Simulation summary

At the transition-state theory on r2SCAN+rVV10 level, the reaction O-H* + Hf(NMe2)4 → O-Hf(NMe2)3* + HNMe2 (Hf(NMe2)4 = tetrakis(dimethylamido)hafnium) at a full inhibitor layer of bis(dimethylamino)dimethylsilane (bound by SiMe2(NMe2)2 + H* → SiC4H12N* + C2H7N; 1.7 per nm²) on amorphous HfO2 with 6.7×10¹⁴ OH/cm² (A = 1.19 nm², P = 10 Pa) (remark: not checked against measurements; from a constrained structure, not a true saddle; includes a rearrangement of the surface; one patch of a glass that a learned potential made; the top may be a constrained point on the way into the layer; with estimated vibrations) shows a log10(r_net / s⁻¹) per site at 150 °C, competing reactions neglected of -8.4, a log10(r_net / s⁻¹) per site at 250 °C, competing reactions neglected of -8.1 and a log10(r_net / s⁻¹) per site at 350 °C, competing reactions neglected of -7.9.